r²SCAN+U run on nickel arsenate (P-1, No. 2) finished: hole effective mass along [110] = 4.1 m₀, hole effective mass mh* at 3° to the [1−10] axis = 10 m₀, effective mass of holes at 2° to the ab-plane normal = 44 m₀
r²SCAN+U run on UK2I2Br4 (C2/m, No. 12) finished: hole eff. mass (18° from bc-plane normal) = 7.4 m₀, hole effective mass at 18 degrees from the crystallographic c direction = 14 m₀, b-axis hole effective mass = 17 m₀
r²SCAN+U run on Ni(SO4)2 (R3) finished: hole effective mass mh* in the (001) plane = 36 m₀, hole effective mass along the c axis = 18 m₀
r²SCAN+rVV10 run on C3H6N6O (P21/c) finished: b-axis hole effective mass = 40 m₀
r²SCAN run on NpSr2Na3O6 (C2/m, No. 12) finished: hole effective mass mh* at 13° to the [10−1] axis = 13 m₀, hole effective mass mh* at 10° to the [101] axis = 28 m₀
r²SCAN+rVV10 run on C4H6O4 (P2_1/c, No. 14) finished: hole effective mass mh* at 2° to the [10−1] axis = 4.8 m₀, b-axis hole effective mass = 14 m₀, hole effective mass mh* at 7° to the [101] axis = 45 m₀
r²SCAN+rVV10 run on SnAg2BaTe3Se (P1, No. 1) finished: hole effective mass mh* at 11° to the [011] axis = 0.26 m₀, hole eff. mass (16° from bc-plane normal) = 0.62 m₀, hole effective mass mh* at 15° to the [1−11] axis = 1.1 m₀
r²SCAN+rVV10 run on Sr2Cs2AsP (P4mm, No. 99) finished: hole effective mass mh* in the (001) plane = 2.2 m₀, hole effective mass along the c axis = 0.60 m₀
r²SCAN run on YAgC2O6 (C2/c, No. 15) finished: hole effective mass at 13 degrees from the crystallographic c direction = 13 m₀, hole eff. mass (13° from bc-plane normal) = 22 m₀, b-axis hole effective mass = 31 m₀
r²SCAN+rVV10 run on AuHgAg2Cl6 (P1, No. 1) finished: hole effective mass mh* at 2° to the [011] axis = 4.5 m₀, hole effective mass mh* at 22° to the [1−10] axis = 17 m₀
r²SCAN+rVV10 run on PaCuKTe3 (Cmcm, No. 63) finished: mh* (∥ a) = 47 m₀
r²SCAN+rVV10 run on C18H18Br2N2O2 (P-1, No. 2) finished: hole effective mass mh* at 13° to the [10−1] axis = 3.1 m₀, hole effective mass mh* at 17° to the [110] axis = 5.4 m₀, hole effective mass mh* at 26° to the [1−11] axis = 7.0 m₀
r²SCAN+U+rVV10 run on W4PCl11 (P1, No. 1) finished: hole effective mass mh* at 2° to the [1−10] axis = 3.7 m₀, hole effective mass at 6 degrees from the crystallographic c direction = 13 m₀
r²SCAN+rVV10 run on Sm3CeRb3S8 (R-3m, No. 166) finished: hole effective mass mh* in the (001) plane = 1.0 m₀, hole effective mass along the c axis = 6.0 m₀
r²SCAN+rVV10 run on Tl3PaPu3Se8 (R-3m) finished: hole effective mass mh* in the (001) plane = 25 m₀
r²SCAN+U run on CoAs2O4 (P4_2/m, No. 84) finished: hole effective mass mh* in the (001) plane = 18 m₀, hole effective mass along the c axis = 10 m₀